compound  system  functional  height of N above the clean surface's top atoms [Å]  distance from N to the nearest Rh [Å]  distance from N to the nearest other N of the layer [Å]  Bader charge of N [e]
saddle-point geometry for N migrating into the stepped Rh(211) surface  weakest-bound N_ads of 4 per cell (5.6 atoms nm⁻²), between its minimum-energy sites on the surface and in the first 2.15 Å below, coadsorbates staying on the surface  rev-vdW-DF2  -0.03  1.82  3.01  -0.73